| formula | system | theory | remark | result |
|---|---|---|---|---|
| bare Ru(0001) slab | S atom (in C4H9S; bonded to C, and to 3 Ru of the surface) of reacted BuSH (split into C4H9S (on Ru) and H (on Ru)), 0.99 nm⁻² coverage | PBEsol ΔSCF on r2SCAN+rVV10 geometries | not checked against measurements; other products may be lower | core-level S 2p3/2 binding-energy shift (relative to S bonded to H and C in gaseous BuSH, after adding the adsorbate-free surface's work function) -1.03 eV |
| non-crystalline InGaZnO₄ | O atom (bonded to 3 Ga at 1.85 to 1.91 Å), melt-quench model no. 1, without defects | r²SCAN | such values missed their lab check; a learned potential made the glass | quadrupole coupling C_Q of ¹⁷O 5.37 MHz; field-gradient asymmetry η 0.29 |
| 4H-silicon carbide | Pd interstitial, atoms exchanged with reservoirs of the pure elements | r2SCAN with HSE06 band edges | a lower state may be missing; not checked against measurements | formation energy with Fermi level in mid gap 7.75 eV; most stable charge with Fermi level in mid gap 0.00 e |
| gaseous Si(OtBu)3 | name: tris(tert-butoxo)silicon | binary-encounter-Bethe (BEB) theory on Hartree-Fock orbitals with an ωB97M-V threshold | not checked against measurements | total electron-impact ionization cross section at 50 eV 34.6 Å²; total electron-impact ionization cross section at 70 eV 37.5 Å²; total electron-impact ionization cross section at 100 eV 37.1 Å²; total electron-impact ionization cross section at 200 eV 30.0 Å²; total electron-impact ionization cross section at 500 eV 17.8 Å²; total electron-impact ionization cross section at 1000 eV 10.8 Å² |